Computed values

* CuGaTeS (Cc, monoclinic): HSE06 hybrid DFT net magnetization 0.00 μB per atom
* Ca27SiC26Se9 (P3m1): B3LYP net magnetization 0.00 μB per atom
* TiMnCoNiSb2 (R3m), (01-18) surface: r2SCAN meta-GGA surface energy σ 1.52 J m-2
* Mn₃Co₁₂Ir₁₇B (P3m1, trigonal): r2SCAN meta-GGA B0 260 GPa